Calculated properties

GaO (No. 44) / r2SCANh / calculated E<sub>g</sub>^dir 2.82 eV / ρ<sub>calc</sub> 4.68 g/cm3 / energy relative to competing phases 37 meV per atom
CdAlSbTe (No. 160) / HSE06 / calculated E<sub>g</sub>^dir 1.68 eV / calculated band gap with SOC 1.42 eV